Simulation summary

At the RPBE on r2SCAN geometries level, Re at the Mo position in Mo3Al (No. 223) (rich limits set by the pure elements or spontaneous vacancies, ignoring other compounds) (remark: not checked against measurements) shows a Re impurity formation energy in the Mo-rich limit, referenced to bulk Re of 0.08 eV and a Re impurity formation energy in the Al-rich limit, referenced to bulk Re of -0.23 eV. At the LAK with a full core hole on r2SCAN geometries level, an O atom (neighbours Zn at 1.96 Å (which has 4 O), Zn at 2.00 Å (4 O), Zn at 2.04 Å (4 O), In at 2.30 Å (6 O)) in amorphous In-Zn-O with In:Zn = 1:2 (defect-free, quenched sample 2, 1 eV broadening, energy scale calibrated to ZnO's measured peak) (remark: such values missed their lab check; a learned potential made the glass) shows an O K-edge onset energy (σ = 0.25 Mb) of 531.76 eV, an O K-edge XAS centroid (528–548 eV) of 538.00 eV, an E_peak (O K-edge XAS, peak 1 of 3) of 534.1 eV, a hν at the 2nd of 3 O K-edge absorption maxima of 536.5 eV and a photon energy at the 3rd of 3 O K-edge absorption maxima of 543.5 eV. At the PBEsol on HSE06 geometries level, Ir at the Si position in 4H-silicon carbide (4H polytype, charge 0, spin 1/2, on the hexagonal site of Si, about Cs symmetry, nucleus: Ir with 4 C at 1.99 to 2.05 Å, part of the defect and with the most spin) (remark: transition-metal guests' couplings missed their lab check; the orbital term is left out, and may be large; the isotropic part lacks core polarization) shows an anisotropic ¹⁹³Ir hyperfine constant b (A∥ = a + 2b) of 22.6 MHz. At the r2SCAN+rVV10//rev-vdW-DF2 level, Ni(CO)4 on the Al/Ni-terminated NiAl(110) surface at an initial Ni adatom coverage of 22.4 nm⁻² (0.94 nm² cell) (remark: the same calculation in rev-vdW-DF2 missed its lab check on clean surfaces; the surface itself rearranges; may include the slab's own magnetism; an adsorbed state may be short-lived; it may split as it lands) shows a coverage-induced change in adsorption energy from the clean surface (positive if weaker) of -0.99 eV. At the HISS level, a Rh interstitial defect in gallium arsenide (net spin 2 μB at charge +1 and 1 μB at charge 0) (remark: such values missed their lab check) shows a reorganization energy in charge state +1, from the optimized geometry of charge state 0 of 0.22 eV, a Huang–Rhys factor S for relaxation in charge state +1 from the geometry of charge state 0 of 16, a 1D effective phonon energy ħΩ, charge +1, +1/0 CCD of 13 meV, a reorganization energy in charge state 0, from the optimized geometry of charge state +1 of 0.15 eV, a Huang–Rhys factor S for relaxation in charge state 0 from the geometry of charge state +1 of 13 and a 1D effective phonon energy ħΩ, charge 0, +1/0 CCD of 11 meV. At the r2SCAN+rVV10//rev-vdW-DF2 level, the dissociation of adsorbed N2O into adsorbed N2 and O on Cl-precovered Mo(110) (8.9 Cl atoms per nm²) (1.12 nm² cell) (remark: the same calculation in rev-vdW-DF2 missed its lab check on clean surfaces' barriers; the layer rearranges into a higher form than its reference, and a lower one may exist; an adsorbed state may be short-lived; the barrier may be far too high, as the path may not begin at the reactant's lowest pose) shows an Ea from the adsorbed reactant of 0.46 eV. According to r2SCAN on HSE06 geometries, F on O's site next to F on O's site in monoclinic ZrO2 (P21/c) (charge +1, spin 1/2, on the O site with 3 Zr at a mean 2.09 Å and the O site with 3 Zr at a mean 2.09 Å, about C1 symmetry, nucleus: O with 4 Zr at 2.13 to 2.30 Å, 2.13 Å from the atom with the most spin) (remark: in a test radical the isotropic part was over 25% off the all-electron value) has a ¹⁷O isotropic hyperfine coupling constant of -3.86 MHz and an A_dip(¹⁷O) (A∥ = A_iso + 2A_dip) of -6.94 MHz. According to r2SCAN, cleavage through a sheet of Mn on Mo sites in the (001) plane of MoSi2 (I4/mmm) (C11b structure, 2.44 Mn per nm² or 1 per 4 primitive cells of the plane, neutral cell, cut between atomic planes 1.33 Å apart, with Si outermost on both sides) has a normal traction Tn at rigid opening δ = 0.25 Å of 27.0 GPa, a normal traction Tn at rigid opening δ = 0.45 Å of 33.6 GPa, a normal traction Tn at rigid opening δ = 0.55 Å of 34.2 GPa, a normal traction Tn at rigid opening δ = 0.65 Å of 33.7 GPa, a normal traction Tn at rigid opening δ = 0.9 Å of 30.0 GPa and a normal traction Tn at rigid opening δ = 1.4 Å of 16.8 GPa. At the r2SCAN level, Li/Si co-doped rocksalt GaN with 2.08% Li and 4.17% Si on the cation sites (stress-free, one quasi-random Ga45Si2LiN48 cell) (remark: the same calculation in r2SCAN+rVV10 missed its lab check) shows an energy above the wurtzite phase of 905.5 meV per formula unit. At the r2SCAN ΔSCF on r2SCAN+rVV10 geometries level, a Hf atom (in C6H16HfN2; bonded to 2 N, and to 3 O of the surface) of the adsorbed product of the step O-H* + O-Hf(NEtMe)3* → (O)2Hf(NEtMe)2* + HNEtMe (earlier: Hf(NEtMe)4 binds at O-H and loses NEtMe as HNEtMe) on amorphous InGaZnO4 with 6.9 OH groups/nm² (coverage 0.86 per nm²) (remark: its lab check passed, but had no case like this; one small patch, and a learned potential made the glass; the surface is metastable, as it has a lower form; its calibration, in a metal, may not carry over; the product may have lower forms; less sure for a transition metal in a compound) shows a BE(Hf 4f7/2) relative to E_vac of the surface prior to adsorption (single-line experimental calibration) of 20.68 eV. According to rev-vdW-DF2, interstitial O in the subsurface of Co/Si-terminated CoSi(100) (the most weakly bound atom of an adsorbed layer of 5.1 O atoms/nm² (4 per cell), with the others left on the surface, most stable site up to 2.15 Å deep) has a height of the oxygen atom over the uppermost atoms of the pristine surface of -0.47 angstrom, a nearest-neighbor O–Si distance of 1.77 angstrom, a nearest-neighbor O–Co distance of 1.91 angstrom, a shortest distance from this oxygen atom to another oxygen atom of the layer of 2.30 angstrom and a QTAIM charge of O of -1.46 e. According to ωB97M-V//r2SCAN+rVV10, the reaction O-GaEt2* + OH → O-GaEt(OH)* + Et (ligand's substitution by a radical; following O-H* + GaEt3 → O-GaEt2* + C2H6; the grafted Ga is bonded to one O and one OH of the surface) on α-cristobalite SiO2(101) with 4.9 single silanols per nm² (1.63 nm² cell) (remark: not checked against measurements; an electron probably moves on adsorption; the surface has already gained unpaired spins) has a ΔE_ads before reaction (negative if bound) of -1.96 eV. According to r2SCAN with semicore states, an O atom (bonded to 2 Ga and 1 Zn at 1.82 to 2.08 Å) in amorphous Ga-Zn-O with Ga:Zn = 2:1 (defect-free, quenched sample 3) (remark: such values missed their lab check; a learned potential made the glass) has an oxygen-17 quadrupolar coupling C_Q of 4.58 MHz. According to r2SCAN, an O atom (bonded to 3 In; 3.31 Å from the defect) at an O vacancy holding one H (charge -1; as H on metal; the missing O was bonded to 2 In and 2 Ga; nearest metals Ga at 1.8 Å, In at 2.4 Å, Ga at 2.5 Å, In at 3.1 Å and In at 3.3 Å) in amorphous mixed oxide of indium, gallium and zinc in the atomic proportions 2:3:1 (remark: such values missed their lab check; a learned potential made the glass; it may ionize in a larger cell; metals trap two of the electrons, and in HSE06 such forms are almost never as stable as charge +1) has an oxygen-17 quadrupolar coupling C_Q of 5.90 MHz and an asymmetry parameter of the nuclear quadrupole interaction of 0.37. At the r2SCAN-D4/SMD//B3LYP-D4 level, hydrolytic cleavage of the silicon–carbon bond of the low-k organosilicate model compound Si(OH)3-CH3 by H3O⁺ in aqueous acid (6 further explicit waters, etchant at 1 mol/L, dissociative path) (remark: this method missed its lab check; probably too high, as the hydronium must stay beside the bond) shows a largest free energy barrier at 25 °C measured from the reactants or any preceding minimum of 155.2 kJ mol⁻¹ and a log₁₀(k_TST/s⁻¹) per bond (25 °C, [etchant] = 1 M) of -14.4. According to r2SCAN, a Re interstitial defect in titanium silicon carbide (No. 194) has a partial charge on rhenium from Bader analysis of -1.49 e, a local magnetic moment on Re of 0 Bohr magnetons, a relaxation volume of 14.4 Å^3, a shortest Re-Si interatomic distance of 2.33 angstrom and a shortest Re-Ti interatomic distance of 2.55 angstrom. According to ωB97M-V//ωB97X-D3(BJ), the gas-phase reaction SiH2I2 + H2O2 → SiH2IOOH + HI has an Eckart transmission coefficient for the highest-energy transition state at 100 °C of 1, an Eckart transmission coefficient for the highest-energy transition state at 200 °C of 1, an Eckart transmission coefficient for the highest-energy transition state at 300 °C of 1 and an Eckart transmission coefficient for the highest-energy transition state at 400 °C of 1. At the PBEsol level, the band of the Si-H stretch of SiH bonded to three Si (the higher in wavenumber of 2 such; one mode per cell) at the reacting site after the step Si-H* + Hf(MeCp)2Me(OMe) → Si-Hf(MeCp)2(OMe)* + CH4 on H/Si(100)-(2×1) at 1 ML coverage (one H on each dimerized Si) (1.2 nm² cell) (remark: not checked against measurements; the product may have lower forms; rough, from few k-points) shows an IIR per cell (in-plane, x + y) of 12 km/mol. At the r2SCAN level, the vacancy–O complex (Vac_Ga–O_P) in gallium phosphide (charge 0, C3v symmetry, local vibrational mode: the 2nd highest of 2, in a phonon gap) (remark: its lab check passed, but had no case like this) shows a Δω_harm (¹⁶O → ¹⁸O at the defect O) of -10.6 cm⁻¹. According to HSE06 ΔSCF on r2SCAN geometries, the Sn–S complex (Sn_Hf–S_O) in m-hafnium oxide (charge 0, on the O site with 3 Hf at 2.04 to 2.14 Å, atom: S with 1 Sn at 2.31 Å, 4 Hf at 2.43 to 3.12 Å and 6 O at 2.69 to 2.89 Å, part of the defect) (remark: such values missed their lab check, which had only other elements) has a S 2p XPS chemical shift vs. S on the O site (q = 0) of 0.50 eV. According to r2SCAN+rVV10, ferroelectric orthorhombic (Pca2_1) Hf0.5Zr0.5O2(111) sandwiched between short-circuited Rh(111) electrodes (6 cation planes thick, ordered alloy, fcc Rh strained to fit the film, abrupt single-domain model, polarization counted from cubic fluorite, with 1/2 F added for each outermost cation at its top interface, polarized toward the top interface, at the interface that the polarization points away from) (remark: not checked against measurements; the film became distorted at an interface) has a d_int (last cation plane of the film to first plane of the electrode) of 2.88 angstrom, an intralayer buckling of the electrode's 1st layer of 0.16 angstrom, an area-normalized Bader charge of the adjacent half-electrode of 1.08 e/nm², an average Bader charge of the film's outermost O atoms of -1.22 e and a maximum height of the film's O atoms above its outermost cation plane of 1.00 angstrom. At the PBE0-D3(BJ)//ωB97X-D3(BJ) level, the gas-phase reaction ZrF3I + HI → ZrF2I2 + HF (remark: the same calculation in ωB97M-V missed its lab check on activation energies; the saddle lies below the separated products) shows an activation enthalpy at 298 K relative to the separated reactants on the singlet surface of 25.3 kJ mol⁻¹. At the HSE06 level, a 2% biaxially compression-strained free-standing 2H-WS2 monolayer carrying a single Ti adatom (remark: such values missed their lab check) shows a trap level Et − Ev (2+/+) of 0.17 eV, a trap depth Ec − Et (2+/+) of 2.38 eV and a (+2/+1) charge transition level relative to the vacuum level of -5.86 eV. At the HSE06 level, an As dangling bond (back-bonded to two Ga and one In) with added Cl near the Al2O3/In0.5Ga0.5As(110) interface (1.0 Å into the In0.5Ga0.5As from interface 2, the lower (110) face of In0.5Ga0.5As against Al2O3) (remark: one site in one model; the passivant doesn't stay bonded at the defect; the defect moves or rebonds away from this site) shows a total spin moment in charge state -2 of 0.00 Bohr magnetons, a d(Cl–Ga), shortest bond of the Cl atom, q = -2 of 2.192 angstrom and a Q(Cl) from IAO analysis, charge state -2 of -0.25 e. According to r2SCAN+rVV10, perovskite SrTiO3 with 2 Ba for Sr and 2 Zr for Ti in 8 formula units (one quasi-random cell, stress-free, space group Cc) (remark: not checked against measurements) has a theoretical electronic band gap of 2.78 eV. At the r2SCAN on r2SCAN+rVV10 geometries level, a surface W atom (bonded to 2 O and 10 W, and to Cl of the adsorbate; 1.1 Å below the adsorbate-free surface's top heavy atom; one of 2 alike) beside the adsorbed product of the step HfCl4 → HfCl3* + Cl* on O-covered W(110) (0.50 ML, threefold sites, 2×1) (coverage 0.88 per nm²) (remark: the product may have lower forms) shows a Bader effective charge of tungsten in the ground state of 0.69 e, a QTAIM charge of W in the presence of the core hole, including the hole's charge of 0.15 e and a range of initial-state W 4f7/2 core-level shifts among like atoms (max − min) of 0.18 eV. According to PBEsol, the band of the rock of CH3 bonded to Al and Ir (the lower in wavenumber of 2 such; one mode per cell) at the reacting site before the step Cl* + AlMe2* → AlMe2Cl (earlier: AlMe2Cl monomer dissociates at its bond to Cl) on bare iridium (111) substrate (1.0 nm² cell) (remark: not checked against measurements) has an infrared band strength per cell for out-of-plane polarisation of 23 km/mol. According to LAK on r2SCAN geometries, cubic SrTiO3 (Pm-3m) with W on 12.5% of the Ti sites (2.1×10²¹ cm⁻³) (periodic array of neutral dopants, at the undoped r2SCAN lattice, no spin-orbit coupling) (remark: not checked against measurements) has a VBM energy of the doped crystal relative to the pristine VBM, after alignment at the host cores of -0.241 eV, a band-unfolding weight of the VBM state of 99 %, an atom-projected weight of W at the valence band edge EV of 0.0 %, a CBM energy of the doped crystal relative to the pristine CBM, after alignment at the host cores of -0.177 eV, an unfolded spectral weight of the conduction band minimum of 70 % and a proportion of the CBM wavefunction residing on W of 29 %. According to HSE06 ΔSCF, an O atom (bonded to 3 Si at 1.76 to 1.88 Å; 2.6 Å from the defect's centre; 1.6 Å into the Si0.75Ge0.25 from the interface) at interstitial H (charge +1; 0.4 Å into the amorphous SiO2 from the interface) in a stack of SiO2 on (001)-oriented Si0.75Ge0.25 strained to match the silicon lattice (remark: atoms' shifts narrowly missed their lab check; one small model of the interface; the alloy is an ordered stand-in; includes a wider rearrangement of the stack) has a XPS binding-energy shift of O 1s from the same atom's defect-free value of 2.16 eV. At the ωB97M-V//ωB97X-D3(BJ) level, gaseous VH(OEt)3⁻ (triplet, anion of: triethoxohydridovanadium) (remark: the singlet is spin-contaminated, so the true gap is probably about twice this) shows a S–T gap E_singlet − E_triplet (without ZPVE) of 0.52 eV. According to harmonic transition-state theory on r2SCAN+rVV10//rev-vdW-DF2, the reaction CH3CH(CH3)OH* → CH3C(CH3)OH* + H* on Rh(111) precovered with 3.0 PF3 per nm² (1.01 nm² cell) (remark: the same calculation in rev-vdW-DF2 missed its lab check on clean surfaces' barriers; any barrier to entering the layer is left out; the slab's lower magnetic state isn't used; may be too fast, as any rise to the separated fragments isn't counted) has a log10 of the reactive sticking coefficient at 300 °C, neglecting site blocking by the layer of -0.1. According to B3LYP-D4/C-PCM, the third transition state in the aqueous cleavage of the Si-O bond of Si(OH)2-O in the ring Si(OH)2O(SiH2O)2 (a cluster model of strained SiO2) by HF with HCl (3 further explicit waters, etchant at 1 mol/L, its parts already together, associative path; at this point: Si-O breaks and H transfer) has a Si–O(leaving group) distance of 1.899 angstrom and an absolute value of the imaginary frequency of 469 cm⁻¹.